DFT results

Within DD-RSH-CAM with spin-orbit coupling, Cs2NaBAs2 (space group Immm) is found to have a theoretical band gap of 1.93 eV.
NaSn(SO4)F (space group P-1, no. 2) was studied in HSE06, where its theoretical band gap equals 4.67 eV.
LiCrF4 (space group Cmmm, no. 65) was studied in HSE06, where its theoretical band gap equals 5.12 eV.
Cs2LiAsO4 (space group Cmc21) was studied in HSE06, where its theoretical band gap equals 5.75 eV.
Within r²SCAN, Li2BeSiTe4 (space group Pc, no. 7) is found to have a theoretical band gap of 1.85 eV.
Within r2SCAN+rVV10, Mg4As2Se (space group R-3m) is found to have a theoretical band gap of 1.77 eV.
Ba2C6As (space group P-3m1, no. 164) was studied in r2SCAN+rVV10, where its theoretical band gap equals 0.00 eV.
BaAsS3 (space group P21/c) was studied in HSE06, where its theoretical band gap equals 3.26 eV.
Within HSE06, K3H5P4O14 (space group C2/c, no. 15) is found to have a theoretical band gap of 7.35 eV.
Lu5Zn2N5 (space group I4/mmm) was studied in r2SCAN+rVV10, where its theoretical band gap equals 0.00 eV.
Within r²SCAN, SrMg3Tl (space group I4mm, no. 107) is found to have a theoretical band gap of 0.00 eV.
Rb2Zn3Te4 (space group Ibam, no. 72) was studied in HSE06, where its theoretical band gap equals 2.62 eV.
KHf3Bi5 (space group P6/mmm, no. 191) (no spin) was studied in r2SCAN+rVV10, where its theoretical band gap equals 0.00 eV.
Li2ZnGeS4 (space group Pmn2_1, no. 31) was studied in r²SCAN, where its theoretical band gap equals 2.73 eV. Experiment gives Li2ZnGeS4 (α, orthorhombic) a band gap of 4.07 eV.
Within GW (G0W0 from r2SCAN), ZrCuSiAs-type LaZnAsO is found to have a theoretical band gap of 1.61 eV. In experiments on it, the optical gap is 1.5 eV (direct allowed; weak absorption tail below 3 eV, assigned with bulk data and calculations, optical absorption).
Within r2SCAN+rVV10, CaTeBrF (space group P2221) is found to have a theoretical band gap of 0.47 eV.
Ba2PCl (space group R-3m) was studied in r2SCAN+rVV10, where its theoretical band gap equals 1.33 eV.
Within r²SCAN, CsNbMoO6 (space group P4_1, no. 76) is found to have a theoretical band gap of 3.17 eV.
Cs2RhTlH6 (space group Fm-3m, no. 225) was studied in HSE06, where its theoretical band gap equals 2.58 eV.
CsSnS3 (space group P-1, no. 2) was studied in HSE06, where its theoretical band gap equals 2.72 eV. In the lab, CsSnS3 (P-1) shows a band gap of 2.44 eV (triclinic).
Y3Au3Sb4 (space group I-43d, no. 220) was studied in r²SCAN, where its theoretical band gap equals 0.79 eV.
Within G0W0 with spin-orbit coupling, KPdIO6 (space group P312, no. 149) is found to have a theoretical band gap of 3.62 eV.
ZrBeP (space group P4/nmm, no. 129) was studied in PBEsol, where its theoretical band gap equals 0.00 eV.
orthorhombic BaI2 (space group Pnma) was studied in HSE06, where its theoretical band gap equals 4.19 eV.